Formula	Case	Functional	Normal stress (at 0% strain) [GPa]	Normal stress (at 3% strain) [GPa]	Normal stress (at 6% strain) [GPa]	Normal stress (at 9% strain) [GPa]	Normal stress (at 12% strain) [GPa]	Normal stress (at 15% strain) [GPa]
substitutional gold impurity at the Σ5 (310)[001] symmetric tilt grain boundary in face-centered cubic copper	40-site bicrystal, 3.6 Å wide at its narrowest, GBs every 12 Å, one Au atom per 0.20 nm² of GB, strained along the GB normal at 0 K with lateral lattice constants fixed, ε = 0 at the pristine bicrystal length, positive = tensile	PBEsol	-1.1	4.5	9.0	12.6	15.6	16.9